the gas-phase dissociative electron attachment e⁻ + SiH2Cl → SiHCl⁻ + H; PBE0-D3(BJ)//ωB97X-D3(BJ) (remark: not checked against measurements); thermochemical threshold energy at 0 K: 1.30 eV
reaction P(NH₂)(g) + e⁻ → P⁺(g) + NH₂⁻(g) + e⁻; B2GP-PLYP-D3(BJ)//ωB97X-D3(BJ) (remark: not checked against measurements; a ground state's spin is unsure); thermochemical threshold energy at 0 K: 12.77 eV
the gas-phase ion-pair formation e⁻ + B(SiMe3)Cl2 → BCl2⁻ + SiMe3⁺ + e⁻; r²SCAN-D4//ωB97X-D3(BJ) (remark: not checked against measurements); thermochemical threshold energy at 0 K: 8.72 eV
dissociative attachment process e + MoHF → F + MoH⁻ in the gas phase; B2GP-PLYP-D3(BJ)//ωB97X-D3(BJ) (remark: not checked against measurements; a ground state's spin is unsure; spin-contaminated); thermochemical threshold energy at 0 K: 4.63 eV
reaction Ge(OH)₃(g) + e⁻ → Ge(OH)₂(g) + OH⁺(g) + 2e⁻; r²SCAN-D4//ωB97X-D3(BJ) (remark: not checked against measurements); thermochemical threshold energy at 0 K: 15.16 eV
dissociative electron ionisation of an isolated InF₂(NH₂) molecule into InF₂⁺, neutral NH₂ and 2 outgoing electrons; B2GP-PLYP-D3(BJ)//ωB97X-D3(BJ) (remark: not checked against measurements); thermochemical threshold energy at 0 K: 11.91 eV
dissociative ionization of gaseous WOCl₂ into WOCl + Cl⁺ + 2 e⁻ by electron impact; r²SCAN-D4//ωB97X-D3(BJ) (remark: not checked against measurements; a ground state's spin is unsure); thermochemical threshold energy at 0 K: 17.76 eV
reaction BH₂(CO)(g) + e⁻ → BH₂(g) + CO⁺(g) + 2e⁻; PBE0-D3(BJ)//ωB97X-D3(BJ) (remark: not checked against measurements); thermochemical threshold energy at 0 K: 16.54 eV
gas-phase dissociative electron attachment e⁻ + BH(NMe2) → BH⁻ + NMe2; PBE0-D3(BJ)//ωB97X-D3(BJ) (remark: not checked against measurements); thermochemical threshold energy at 0 K: 4.51 eV
gas-phase negative ion formation via e⁻ + LaF₃ → LaF₂ + F⁻; ωB97M-V//ωB97X-D3(BJ) (remark: not checked against measurements); thermochemical threshold energy at 0 K: 3.40 eV
dissociative attachment process e + SiCl₃(O₂CH) → Cl + SiCl₂(O₂CH)⁻ in the gas phase; CCSD(T)//ωB97X-D3(BJ) (remark: not checked against measurements); thermochemical threshold energy at 0 K: 1.75 eV
gas-phase EI fragmentation YF₃ + e⁻ → [YF₂]⁺ + F + 2e⁻; r²SCAN-D4//ωB97X-D3(BJ) (remark: not checked against measurements); thermochemical threshold energy at 0 K: 13.05 eV
the gas-phase dissociative electron attachment e⁻ + SnMeCl3 → SnCl3 + CH3⁻; CCSD(T)//ωB97X-D3(BJ) (remark: not checked against measurements); thermochemical threshold energy at 0 K: 2.91 eV
gas-phase negative ion formation via e⁻ + CF₂ClBr → CF₂Br + Cl⁻; r²SCAN-D4//ωB97X-D3(BJ) (remark: not checked against measurements); thermochemical threshold energy at 0 K: -0.28 eV
the gas-phase dissociative ionization e⁻ + HfF4(C2H4) → HfF4⁺ + C2H4 + 2 e⁻; r²SCAN-D4//ωB97X-D3(BJ) (remark: not checked against measurements); thermochemical threshold energy at 0 K: 14.08 eV
the gas-phase dissociative electron attachment e⁻ + Ir(OAc)3 → Ir(OAc)2⁻ + OAc; PBE0-D3(BJ)//ωB97X-D3(BJ) (remark: not checked against measurements); thermochemical threshold energy at 0 K: 2.15 eV
the gas-phase dissociative ionization e⁻ + SbF → Sb⁺ + F + 2 e⁻; B2GP-PLYP-D3(BJ)//ωB97X-D3(BJ) (remark: not checked against measurements; an atom's spin-orbit lowering may be too small); thermochemical threshold energy at 0 K: 12.73 eV
gas-phase negative ion formation via e⁻ + As(O)H → AsO + H⁻; CCSD(T)//ωB97X-D3(BJ) (remark: not checked against measurements); thermochemical threshold energy at 0 K: 1.78 eV
gas-phase dissociative electron attachment e⁻ + SiMe2(SiMe3) → SiMe(SiMe3) + CH3⁻; CCSD(T)//ωB97X-D3(BJ) (remark: not checked against measurements); thermochemical threshold energy at 0 K: 2.83 eV
gas-phase EI fragmentation WO₂F₂ + e⁻ → [WOF₂]⁺ + O + 2e⁻; PBE0-D3(BJ)//ωB97X-D3(BJ) (remark: not checked against measurements); thermochemical threshold energy at 0 K: 16.17 eV
gas-phase dissociative electron attachment e⁻ + Ga(tBu) → Ga⁻ + tBu; r²SCAN-D4//ωB97X-D3(BJ) (remark: not checked against measurements; an atom's spin-orbit lowering may be too small); thermochemical threshold energy at 0 K: 1.50 eV
gas-phase negative ion formation via e⁻ + GaH₂I → GaH₂ + I⁻; B2GP-PLYP-D3(BJ)//ωB97X-D3(BJ) (remark: not checked against measurements); thermochemical threshold energy at 0 K: 0.40 eV
dissociative ionization of gaseous MoFCl₄ into MoFCl₃ + Cl⁺ + 2 e⁻ by electron impact; r²SCAN-D4//ωB97X-D3(BJ) (remark: not checked against measurements); thermochemical threshold energy at 0 K: 15.39 eV
gas-phase dissociative ionization e⁻ + TiCl2(OEt) → TiCl2 + OEt⁺ (rearranged) + 2 e⁻; CCSD(T)//ωB97X-D3(BJ) (remark: not checked against measurements); thermochemical threshold energy at 0 K: 11.11 eV